Simulation summary

formula  symmetry  case  functional  remark  result
Ti$_{2}$Mo$_{2}$CN$_{3}$  P3m1, #156  -  rSCAN  doubtful  DOS near E$_{F}$ (about ±0.2 eV) 0.396 states/eV per atom; spin polarization P close to the Fermi level -30.49 %; largest local magnetic moment (spin contribution) 0.562 μB
MoN  P6$_{3}$/mmc, #194  biaxially strained by -1.6% in the (0001) plane  DFT (PBEsol)  -  DOS near E$_{F}$ (about ±0.2 eV) 0.378 states/eV per atom; elastic strain energy 11.96 meV/atom; average in-plane stress (σ$_{xx}$ + σ$_{yy}$)/2 (tensile > 0) -12.64 GPa
V3B2  P4/mbm  +1.5% shear strain between [001] and [100]  r2SCAN meta-GGA  -  DOS near E$_{F}$ (about ±0.2 eV) 0.330 states/eV per atom; elastic strain energy 1.550 meV/atom; shear stress σ$_{s}$ 3.382 GPa
AuGaBr$_{4}$  Cmmm, #65  -  r2SCAN+rVV10  -  DOS near E$_{F}$ (about ±0.2 eV) 0.146 states/eV per atom
Ag$_{4}$Bi  Ccce, #68  pressurized to 1.5 GPa  DFT-LDA  -  DOS near E$_{F}$ (about ±0.2 eV) 0.317 states/eV per atom
TaCrCN  Pmm2, #25  -  PW91  -  DOS near E$_{F}$ (about ±0.2 eV) 0.201 states/eV per atom; mean carrier speed at the Fermi energy 3.108 10⁵ m/s
Sr$_{2}$NbTiO$_{6}$  P4/mmm, #123  biaxially strained by -1% in the (001) plane  DFT (PBEsol)  -  DOS near E$_{F}$ (about ±0.2 eV) 0.185 states/eV per atom; elastic strain energy 3.469 meV/atom; average in-plane stress (σ$_{xx}$ + σ$_{yy}$)/2 (tensile > 0) -4.379 GPa
La$_{2}$Ag$_{4}$PbGa  R$\bar{3}$m, #166  -  DFT-LDA  -  DOS near E$_{F}$ (about ±0.2 eV) 0.301 states/eV per atom
Mo$_{2}$IrCo  P3m1, #156  -  DFT-LDA  -  DOS near E$_{F}$ (about ±0.2 eV) 0.978 states/eV per atom; mean carrier speed at the Fermi energy 3.503 10⁵ m/s; spin polarization P close to the Fermi level -19.09 %; largest local magnetic moment (spin contribution) 0.684 μB
In2BAs3  P3m1  on the lattice of Ga2BAs3  DFT (PBEsol)  -  DOS near E$_{F}$ (about ±0.2 eV) 0.107 states/eV per atom
Hf$_{2}$WMoN$_{4}$  C2/m, #12  pressurized to 3 GPa  DFT (PBEsol)  -  DOS near E$_{F}$ (about ±0.2 eV) 0.239 states/eV per atom
CoNi$_{2}$Si$_{6}$  P$\bar{3}$m1, #164  +2.4% uniaxial deformation along [0001], cell otherwise fixed  DFT (PBEsol)  -  DOS near E$_{F}$ (about ±0.2 eV) 0.201 states/eV per atom; uniaxial normal stress (compression negative) 6.670 GPa
δ-TaN  Fm$\bar{3}$m, #225  -  DFT-LDA  doubtful  DOS near E$_{F}$ (about ±0.2 eV) 0.370 states/eV per atom
Ga$_{4}$S$_{3}$Te$_{3}$  C2/m, #12  -  rVV10  -  DOS near E$_{F}$ (about ±0.2 eV) 0.306 states/eV per atom
Ti2GaAl  Pmmm  -2% biaxial strain in the (001) plane  DFT (PBEsol)  -  DOS near E$_{F}$ (about ±0.2 eV) 0.825 states/eV per atom
TaNiSi$_{2}$  I4/mmm, #139  pressurized to 5 GPa  DFT (PBEsol)  -  DOS near E$_{F}$ (about ±0.2 eV) 0.724 states/eV per atom; mean carrier speed at the Fermi energy 3.080 10⁵ m/s